Computed values

crystal, symmetry, theory, bulk modulus B [GPa]
Ga2AlAsSe3, "Cm, #8", PBEsol, 41